Task: estimate the DFT-r2SCAN result for Ag4SO4 [I-42m].
Answer: mean atomic volume 15.4 Å³ per atom

Q: What does DFT-r2SCAN give for CuCd2TeO6 [C2/m]?
A: The splitting between the top valence band and the next same-spin band is 0.22 eV.

Q: What does DFT-r2SCAN give for barium iron iridium oxide (Ba2FeIr3O12) [R-3m]?
A: The shortest Fe–O distance is 1.83 angstrom, the shortest Ir–O distance is 1.89 angstrom and the shortest Ba–O distance is 2.86 angstrom.

Task: estimate the DFT-r2SCAN result for indium zirconium nitride (InZr4N3) [P63/mmc].
Answer: absorption cross section per unit volume of a small sphere in water from 400 to 700 nm 20 μm²/μm³ and absorption cross section per unit volume of a small sphere in water from 700 to 1350 nm 3.7 μm²/μm³